r2SCAN+rVV10 run on orthorhombic AlGaN2(010) [wurtzite (10-10)] covered by hexagonal YCu5(10-10) (remark: this method failed a lab check: work of separation) finished: work of separation = 2.53 J/m²
r2SCAN+rVV10 run on rhombohedral Y6WO12(10-11) covered by cubic AlP(110), lattice match 3 finished: work of separation = 1.47 J/m², shortest distance across = 1.74 Å, interface dipole = 1.58 eV
r2SCAN+rVV10 run on InSe(0001) (P-6m2) covered by trigonal SnS2(0001) finished: work of separation = 0.219 J/m², shortest distance across = 3.56 Å, interface dipole = -0.0329 eV
r2SCAN+rVV10 run on Fm-3m TaC(100) on Fm-3m MgO(100) (remark: this method failed a lab check: work of separation) finished: work of separation = 0.561 J/m²
r2SCAN+rVV10 run on Pt(001)–orthorhombic perovskite-type SrHfO3(001) interface (remark: this method failed a lab check: a work of adhesion's change between two substrates) finished: work of separation = 1.68 J/m², work of adhesion (at most twice the metal's surface energy) = 1.68 J/m², contact angle = 109 degrees
r2SCAN+rVV10 run on Fm-3m Li2Se(111) on F-43m CdS(111)B, fit 3 finished: work of separation = 0.897 J/m², shortest distance across = 2.35 Å, interface dipole = -1.19 eV
r2SCAN+rVV10 run on Ni(001) on Hf-ended SrHfO3(101) (orthorhombic perovskite structure) (remark: this method failed a lab check: a work of adhesion's change between two substrates) finished: work of separation = 2.12 J/m², work of adhesion (at most twice the metal's surface energy) = 2.12 J/m², contact angle = 106 degrees
r2SCAN+rVV10 run on tetragonal ZnP2(001) covered by tetragonal Zr3GeO8(001) finished: work of separation = 0.847 J/m², shortest distance across = 2.09 Å, interface dipole = -0.0320 eV
r2SCAN+rVV10 run on orthorhombic Ca3AsN(100) covered by cubic NaF(100) finished: work of separation = 0.450 J/m², shortest distance across = 2.28 Å, interface dipole = -0.786 eV
r2SCAN+rVV10 run on R-3m Bi2Te3(0001) on Cmc21 Ag5SbS4(010) finished: work of separation = 0.249 J/m², shortest distance across = 3.40 Å, interface dipole = -0.282 eV
r2SCAN+rVV10 run on cubic CdS(100) covered by tetragonal BaMoO4(001) finished: work of separation = 0.757 J/m², shortest distance across = 2.41 Å, interface dipole = -0.554 eV
r2SCAN+rVV10 run on P63/mmc BN(0001) on Fm-3m PbS(100) finished: work of separation = 0.371 J/m², shortest distance across = 3.45 Å, interface dipole = -0.249 eV